Simulation summary

According to DFT-HSE06, the (010) facet of orthorhombic InAl2AsSb2 [Imm2] (12.9 Å thin film) has an ionization energy of 5.30 eV.
At the DFT-r2SCAN level, the (110) surface of Cs2TiF6 [Fm-3m] (6.4 Å film) shows an ionization energy of 8.61 eV.
According to DFT-HSE06, the (11-20) facet of ilmenite ZnSnO3 (8.0 Å thin film) has an ionization energy of 8.06 eV.
According to DFT-r2SCAN, the (11-20) facet of rhombohedral Cs2K2HgSb2 [R-3m] (6.1 Å thin film) has an ionization energy of 2.34 eV.